First-principles data

Within PBE+D3(BJ), a two-dimensional crystal of HfTiTe$_{10}$ (Amm2) (2 ML) is found to have a mean nearest-neighbour distance of 2.862 Å, a geometric thickness (center to center of the outermost atoms) of 12.10 Å and an average layer spacing d$_{avg}$ of 7.077 Å. Co$_{2}$GeS$_{2}$Se (P2$_{1}$) was studied in MACE-MPA-0 (machine-learned potential), where its formation enthalpy equals -0.3 eV atom⁻¹. Within r2SCAN+D3(BJ), Sb replacing Te (SbTe) (site 1 of 2) in In$_{3}$GaTe$_{2}$Se$_{2}$ (P3m1) (1 in every 8 substituted) is found to have a cell length a of 4.084 Å, a lattice parameter c of 17.27 Å, a ⟨d⟩ from the doped site to its 3 NNs of 2.812 Å and a ΔV$_{atom}$/V$_{atom}$ of -0.788 %. The (010) surface of Ti$_{2}$CN (Pmmn) (6.4 Å slab) was studied in DFT-PBEsol, where its mean nearest-neighbour distance equals 2.072 Å, its film thickness t from the outermost nuclear positions equals 4.353 Å and its min. internuclear distance equals 2.003 Å. The (100) surface of RuAl$_{2}$ (I4/mmm) (4.7 Å slab) was studied in DFT-PBEsol, where its work function Φ equals 4.4 eV. Within DFT-PBEsol, a neutral Sn-on-Ge antisite (next to 1 Si and 3 Sn) in Sn3Ge2Si11 (Cm) (48-atom cell, from the pure elements) (remark: doubtful: it includes the strain energy of another functional's geometry) is found to have a defect formation energy of 0.4 eV. SnGeTe2 (Cm) was studied in DFT-PBEsol, where its cell length a equals 7.436 Å, its lattice constant b equals 4.295 Å, its lattice parameter c equals 7.527 Å, its volumetric mass density equals 6.543 g/cc, its mean nearest-neighbour distance equals 2.929 Å and its cell angle beta (conventional cell) equals 109.5 deg. A neutral S-on-Se antisite (site 1 of 5) in In8Se5S3 (Pm) (32-atom cell, from the pure elements) was studied in MACE-MPA-0+D3(BJ) (machine-learned potential), where its defect formation energy equals -0.2 eV. Within DFT-PBE, the (001) surface of MoFeP (Pnma) (13.3 Å slab) (remark: doubtful) is found to have a work function Φ of 4.3 eV. Within PET-OMat-S (machine-learned potential), a neutral vacancy on the I sublattice (VI) in HfAsI (P3m1) (-1% biaxial strain in the (0001) plane of the ordered structure, 27-atom supercell, referenced to the pure elements) (remark: doubtful: it includes the strain energy of another functional's geometry) is found to have a defect formation energy of 2.2 eV. Pb replacing In (PbIn) in InLiO (Cmmm) (-0.8% biaxial strain in the (110) plane (indexed on the ordered cell), 1 in 8) was studied in DFT (LDA), where its D(E) averaged from about 0.4 eV below to about 0.4 eV above E$_{F}$ equals 0.146 states/eV per atom. Within optB88-vdW, the (010) surface of IrPtSi$_{2}$ (P2$_{1}$/m) (7.1 Å slab) is found to have a work function Φ of 5.1 eV.